DFT results

optB88-vdW//rev-vdW-DF2 gives CH3C(CH)NC* + O* → CH3C(C)NC* + OH* on Ni(111) (remark: the same calculation in rev-vdW-DF2 missed its lab check) an activation energy relative to the separately adsorbed reactants of 1.23 eV.